First-principles data

Task: estimate the r²SCAN result for a Bi_W center in WTi2Cr2C5 in R-3m (1 of 4 replaced).
Answer: DOS near EF (about ±0.4 eV) 0.377 states/eV per atom, spin polarization P close to the Fermi level 36.75 %, net spin magnetization integrated over the cell 14.93 μ_B and maximum site-projected spin moment 2.027 μ_B

Task: estimate the optB88-vdW result for Al2Sr3Ge2 in Immm.
Answer: calculated E_gap 0.00 eV

Q: What does r²SCAN give for CdHg2S3 in Cmc21?
A: The lattice parameter a is 12.54 Å, the unit cell dimension b is 7.244 Å and the cell length c is 6.823 Å.

Q: What does optPBE-vdW give for As substituting for S (site 3 of 4) in Ti2Sn2S5Se3 in Cm (1 in 10)?
A: The calculated occupied-unoccupied gap is 0.000 eV.

Task: estimate the HSE result for a Be_Pt center in platinum(II) sulfide in P4_2/mmc (1 of 16 replaced).
Answer: calculated maximum gap around the Fermi energy 1.514 eV and calculated occupied-unoccupied gap 1.514 eV
In experiments on undoped PtS (P42/mmc), the band gap is 0.64 eV (thermal gap).

Task: estimate the rVV10 result for a two-dimensional structure of ZnSnS2 in P6_3mc (layer count 3) (remark: doubtful).
Answer: WF 3.45 eV

Q: What does DD-r²SCANH give for TaLa2KO6 in R3?
A: The calculated maximum gap around the Fermi energy is 6.172 eV and the calculated occupied-unoccupied gap is 6.172 eV.

Task: estimate the HSE result for a Zn_Ga center (site 1 of 6) in Ga6InP7 in R3m (1 of 18 replaced) (remark: doubtful: it includes the strain energy of another functional's geometry).
Answer: substitution energy 1.19 eV